Computed values

When La4Sn in Imma is calculated with r2SCAN, the 5d-projected local density of states at the Fermi level per eV per lanthanum atom is 1.16, the 4f-projected local density of states at the Fermi level per eV per lanthanum atom is 0.14, the 5s-projected local density of states at the Fermi level per eV per tin atom is 0.019 and the 5p-projected local density of states at the Fermi level per eV per tin atom is 0.23.